We ran r²SCAN-D4/SMD//B3LYP-D4 on the Si(NH₂)₃-NHSi(OH)₃ + H₃O⁺ acid hydrolysis reaction in water (Si–N cleavage, silicon nitride cluster model) (3 further explicit waters, etchant at 1 mol/L, associative path) (remark: this method missed its lab check) and found that its relative Gibbs energy of the pre-reactive complex (25 °C, separated reactants as zero) is -23.9 kJ mol⁻¹, its relative Gibbs energy of TS1 (Si-O formation, 25 °C, separated reactants taken as zero) is -6.5 kJ mol⁻¹, its Gibbs free energy of the first intermediate (adduct) relative to the separated reactants at 25 °C is -22.0 kJ mol⁻¹, its G(INT2, adduct) − G(separated reactants) at 25 °C is -16.1 kJ mol⁻¹, its ΔG(TS3, 2 H transfers) vs. separated reactants at 25 °C is -19.8 kJ mol⁻¹ and its G(INT3, adduct) − G(separated reactants) at 25 °C is -86.4 kJ mol⁻¹. We ran LC-ωPBE-D3(BJ)/SMD//B3LYP-D4 on the aqueous cleavage of the In-Sb bond of In(OH)2(H2O)-SbH2 (a cluster model of InSb) by water (3 further explicit waters, in pure water, hydrolysis) (remark: this method missed its lab check; includes the metal's uptake of water; the metal may hold too few waters) and found that its relative Gibbs energy of the pre-reactive complex (25 °C, separated reactants as zero) is -4.5 kJ mol⁻¹, its Gibbs energy of the first transition state relative to the separated reactants (2 H transfers, 25 °C) is 105.1 kJ/mol, its Gibbs energy of the reaction intermediate referenced to the infinitely separated reactants (bond still intact, nothing newly coordinated to the metal except water, 25 °C) is 50.9 kJ mol⁻¹ and its relative Gibbs energy of the post-reaction complex (25 °C, separated reactants as zero) is 55.0 kJ mol⁻¹.